With Tersoff (force field), we obtain for ordered Si0.5Ge0.5 in #44 (-2.25% biaxial strain in the (100) plane, other dimensions held) an energy relative to the unstrained cell of 15.31 meV/atom and a mean in-plane stress, positive in tension of -5.366 GPa.
Calculations on ZnCd2Hg3S3Te3 in #8 (-0.5% biaxial strain in the (001) plane) with PET-OMat-S (machine-learned potential) yield an energy relative to the unstrained cell of 0.366 meV/atom and a mean in-plane stress, positive in tension of -0.391 GPa.
Calculations on TaMo intermetallic in #65 (+1.5% biaxial strain in the (100) plane) with PET-OMat-S (machine-learned potential) yield an energy relative to the unstrained cell of 7.544 meV/atom and a mean in-plane stress, positive in tension of 4.732 GPa.
Calculations on CsCl-type AgF (-2% biaxial strain in the (001) plane) with PET-OMat-S (machine-learned potential) yield an energy relative to the unstrained cell of 3.973 meV/atom and a mean in-plane stress, positive in tension of -2.256 GPa.
With PBE, we obtain for an ultrathin sheet of LuLaTe6 (lutetium lanthanum telluride) (+1.5% biaxial strain in its plane) an energy relative to the unstrained cell of 5.571 meV/atom and a mean in-plane stress, positive in tension of 2.401 N/m.
Calculations on ordered In0.5Ga1.5O3 in #146 (+1.5% uniaxial strain along [0001]) with PBEsol yield an energy relative to the unstrained cell of 1.451 meV/atom and a uniaxial stress, positive in tension of 3.523 GPa.
Calculations on MnFe2Co in Cmmm (+4.5% biaxial strain in the (100) plane) with PET-OMat-S (machine-learned potential) yield an energy relative to the unstrained cell of 30.62 meV/atom and a mean in-plane stress, positive in tension of 9.247 GPa.
With CHGNet 0.3.0 (machine-learned potential), we obtain for ZrSnSi2O8 in #71 (-4.5% biaxial strain in the (001) plane, other dimensions held) an energy relative to the unstrained cell of 97.27 meV/atom and a mean in-plane stress, positive in tension of -36.63 GPa.
Calculations on W5Mo2 intermetallic in #69 (+3.6% uniaxial strain along [010], other dimensions held) with EAM (force field) yield an energy relative to the unstrained cell of 29.71 meV/atom and a uniaxial stress, positive in tension of 16.16 GPa.
Calculations on ordered In0.5Ga0.5Se0.75Te0.25 in #156 (+1.12% shear strain between [11-20] and [1-100]) with PET-OMat-S+D3(BJ) (machine-learned potential) yield an energy relative to the unstrained cell of 0.202 meV/atom and a shear stress of 0.234 GPa.
With MACE-MPA-0 (machine-learned potential), we obtain for ordered Hf0.5Ti0.5NbN2 in #10 (+1.5% biaxial strain in the (001) plane) an energy relative to the unstrained cell of 4.487 meV/atom and a mean in-plane stress, positive in tension of 4.247 GPa.
With PBE+D3(BJ), we obtain for MgI2O6 in #143 (-0.8% biaxial strain in the (0001) plane) an energy relative to the unstrained cell of 0.750 meV/atom and a mean in-plane stress, positive in tension of -0.937 GPa.
Calculations on Cs2RbI3 in I4/mmm (+3% uniaxial strain along [001], other dimensions held) with PBE+D3(BJ) yield an energy relative to the unstrained cell of 3.471 meV/atom and a uniaxial stress, positive in tension of 0.636 GPa.
Calculations on Pd3As (palladium arsenide) in #82 (+2% biaxial strain in the (001) plane) with PET-MAD-S 1.6 (machine-learned potential) yield an energy relative to the unstrained cell of 3.801 meV/atom and a mean in-plane stress, positive in tension of 1.950 GPa.
With WC, we obtain for CaPbF4 in R-3m (+1% biaxial strain in the (0001) plane) an energy relative to the unstrained cell of 0.975 meV/atom and a mean in-plane stress, positive in tension of 1.109 GPa.
Calculations on ZrSi2O6 in #21 (+4.5% biaxial strain in the (010) plane) with rigid-ion Morse (force field) yield an energy relative to the unstrained cell of 24.52 meV/atom and a mean in-plane stress, positive in tension of 4.951 GPa.